Simulation summary

ScCu2Si2 in I4/mmm / HSE06 (remark: not checked against measurements) / ballistic conductance per area (across the (001) plane): 0.385 ×10¹⁵ S/m² / ballistic conductance per area (across the (100) plane): 0.416 ×10¹⁵ S/m² / ballistic conductance per area (across the (110) plane): 0.403 ×10¹⁵ S/m² / ballistic conductance per area (across the (101) plane): 0.414 ×10¹⁵ S/m² / ballistic conductance per area (across the (111) plane): 0.401 ×10¹⁵ S/m² / ballistic conductance per area (mean over all planes): 0.407 ×10¹⁵ S/m²
Y2Zn17 in R-3m, r2SCAN structure / LAK / ballistic conductance per area (across the (0001) plane): 0.379 ×10¹⁵ S/m² / ballistic conductance per area (across the (10-10) plane): 0.371 ×10¹⁵ S/m² / ballistic conductance per area (across the (11-20) plane): 0.367 ×10¹⁵ S/m² / ballistic conductance per area (across the (10-11) plane): 0.377 ×10¹⁵ S/m²
alpha-MgPd3 in I4/mmm, r2SCAN structure / LAK / ballistic conductance per area (across the (001) plane): 0.405 ×10¹⁵ S/m² / ballistic conductance per area (across the (100) plane): 0.608 ×10¹⁵ S/m² / ballistic conductance per area (across the (110) plane): 0.616 ×10¹⁵ S/m² / ballistic conductance per area (across the (101) plane): 0.602 ×10¹⁵ S/m² / ballistic conductance per area (across the (111) plane): 0.611 ×10¹⁵ S/m²
ScGe2 in Cmcm, r2SCAN structure, axes c < a < b / LAK / ballistic conductance per area (across the (111) plane): 0.620 ×10¹⁵ S/m²
rock-salt hafnium mononitride in #225 / LAK (remark: not checked against measurements) / ballistic conductance per area (across the (001) plane): 1.06 ×10¹⁵ S/m² / ballistic conductance per area (across the (110) plane): 1.15 ×10¹⁵ S/m² / ballistic conductance per area (across the (111) plane): 1.18 ×10¹⁵ S/m² / ballistic conductance per area (mean over all planes): 1.13 ×10¹⁵ S/m²
L10 silver antimony telluride, r2SCAN lattice parameters and atomic positions / LAK (remark: without dispersion, so weakly bound layers or chains may lie too far apart; the lattice has imaginary phonons at 295 K in one or more functionals) / ballistic conductance per area (across the (001) plane): 0.262 ×10¹⁵ S/m² / ballistic conductance per area (across the (100) plane): 0.416 ×10¹⁵ S/m² / ballistic conductance per area (across the (110) plane): 0.365 ×10¹⁵ S/m² / ballistic conductance per area (across the (101) plane): 0.405 ×10¹⁵ S/m² / ballistic conductance per area (across the (111) plane): 0.383 ×10¹⁵ S/m²
Li2Pt in P6/mmm / TASK (remark: not checked against measurements; the lattice has imaginary phonons at 295 K in one or more functionals) / ballistic conductance per area (across the (0001) plane): 0.869 ×10¹⁵ S/m² / ballistic conductance per area (across the (10-10) plane): 0.313 ×10¹⁵ S/m² / ballistic conductance per area (across the (11-20) plane): 0.304 ×10¹⁵ S/m² / ballistic conductance per area (across the (10-11) plane): 0.722 ×10¹⁵ S/m² / ballistic conductance per area (mean over all planes): 0.554 ×10¹⁵ S/m²
LuB2C in Pbam, r2SCAN structure, axes c < a < b / r2SCAN + spin-orbit coupling / ballistic conductance per area (across the (111) plane): 0.455 ×10¹⁵ S/m²